First-principles data

When Eu3(BH4)3(BO3) (space group Cmc21) is calculated with r2SCAN meta-GGA, the E above hull is 0.0 meV/atom, the E$_{coh}$ per atom is 4.16 eV atom⁻¹ and the crystal density is 3.91 g/cm³.
We ran r2SCAN+U on Li$_{4}$Mn$_{3}$VP$_{4}$O$_{16}$ (space group No. 6) and found that its b-axis hole mass m$_{h}$,b is 4.5 m0.
When Ti$_{3}$O$_{5}$ (space group No. 13) is calculated with r2SCAN+U shifted to the HSE06 gap, the calculated energy difference ΔE (absorption onset minus band gap) is 0.13 eV, the direct absorption onset at α = 10 μm⁻¹ is 1.88 eV, the direct absorption coefficient at 589 nm is 24 per μm and the η$_{max}$ of an ideal 0.5 μm thick solar cell (direct transitions only) is 25.2 %.
When RbAgNb4P2S20 (space group P1) is calculated with r2SCAN+rVV10, the n(Rb 4p) per atom summed over filled states is 6.0, the centroid of the occupied Rb 4p PDOS (E$_{VBM}$ = 0) is -11.39 eV, the n(Ag 4d) per atom summed over filled states is 9.8, the centroid of the occupied Ag 4d PDOS (E$_{VBM}$ = 0) is -3.26 eV, the n(Nb 4d) per atom summed over filled states is 4.0 and the n(P 3p) per atom summed over filled states is 2.8.
When UAuNaS$_{3}$ (space group No. 63) is calculated with r2SCAN meta-GGA, the separation of the two highest valence bands in the VBM spin channel is 0.00 eV.
We ran r2SCAN+rVV10 on AgPuBr5 (space group C2/c) and found that its nearest-neighbour bond length d(Ag–Br) is 2.61 Å and its nearest-neighbour bond length d(Pu–Br) is 2.70 Å.
We ran r2SCAN meta-GGA on AlNb$_{3}$N (space group No. 63) and found that its nearest-neighbour bond length d(Nb–N) is 2.16 Å and its nearest-neighbour bond length d(Nb–Al) is 2.70 Å.
When CuLa$_{2}$S$_{4}$ (space group No. 11) is calculated with r2SCAN meta-GGA, the ε$_{1}$ at 633 nm is 7.2 and the optical dielectric constant (imaginary part, 633 nm) is 1.6.
When K3SmAc2S6 (space group C2/m) is calculated with r2SCAN+rVV10, the ΔE$_{f}$ is -2.17 eV atom⁻¹.
We ran r2SCAN meta-GGA on Te2O5 (space group P21) and found that its bulk modulus K is 52 GPa.
We ran r2SCAN+rVV10 on RbAg3TiSe4 (space group P-43m) and found that its electron effective mass is 0.60 m0.
We ran r2SCAN+rVV10 on TlAgHg<sub>2</sub>Cl<sub>8</sub> (space group P-1) and found that its E above hull is 24 meV/atom, its E$_{coh}$ per atom is 2.28 eV atom⁻¹, its crystal density is 5.25 g/cm³ and its SOC-corrected formation energy is -0.813 eV atom⁻¹.
When NpKRb$_{2}$F$_{6}$ (space group No. 14) is calculated with r2SCAN meta-GGA, the E above hull is 46 meV/atom, the E$_{coh}$ per atom is 4.60 eV atom⁻¹, the crystal density is 4.44 g/cm³ and the SOC-corrected formation energy is -3.370 eV atom⁻¹.
When In$_{2}$Ag$_{9}$Ba (space group No. 166) is calculated with r2SCAN meta-GGA, the calculated electronic band gap is 0.00 eV.
When MoNbTa$_{2}$ (space group No. 216) is calculated with r2SCAN meta-GGA, the R(450 nm) is 53 %, the R(550 nm) is 55 %, the R(633 nm) is 53 % and the R(650 nm) is 54 %.
When K$_{2}$CN$_{2}$ (space group No. 12) is calculated with r2SCAN meta-GGA, the b-axis hole mass m$_{h}$,b is 1.5 m0 and the effective mass of holes at 2° to the a-axis is 15 m0.